{"formula": "Hg₆(PF₆)Te₄F₃", "sg": "R3, rhombohedral", "xc": "r2SCAN with independent particles and HSE06's gap, at 589 nm", "birefringence at 589 nm (if below the direct band gap)": 0.015, "index of refraction at λ = 589 nm (if hν is below the direct bandgap)": 2.12}